Calculated properties

1. a-La2Hf2O7, reaction La-O + NH3 → La-NH2 + H-O of one molecule with one La-O bond, one representative 2.57 Å bond, the attacked lanthanum having 6 O neighbours and the leaving O having 4 La neighbours at 97°, 98° and 146° from the bond, in the reacted configuration: r2SCAN+rVV10 (remark: a learned potential made the glass; other bonds change too; the attacked bond doesn't fully break) net charge on the attacked La by Bader partitioning 2.15 e, partial charge (Bader) on the leaving O -1.38 e, AIM charge on the nitrogen atom from the reactant molecule -1.42 e, Bader charge of the transferred hydrogen 0.61 e
2. a-La2O3, reaction La-O + H2 → La-H + H-O of one molecule with one La-O bond, TS, typical 2.31 Å La–O bond with attacked La (5 O) and leaving O (4 La, angles to the bond 98°, 103°, 124°): r2SCAN+rVV10 (remark: a learned potential made the glass; other bonds change too; the attacked bond doesn't fully break) net charge on the attacked La by Bader partitioning 2.04 e, partial charge (Bader) on the leaving O -1.31 e, net Bader charge on the reacting molecule's attacking H -0.39 e, Bader charge of the transferred hydrogen 0.29 e